1. SnPt2BaSb (1 0 3) (P2_1/m): r²SCAN electron work function 3.59 eV
2. FeSi-type BeAu (2 0 1): r²SCAN electron work function 5.05 eV
3. Ga2AgLu (0 1 0) (Cmcm): r²SCAN electron work function 4.34 eV
4. rocksalt BiEr (1 0 0): r2SCAN+rVV10 electron work function 4.05 eV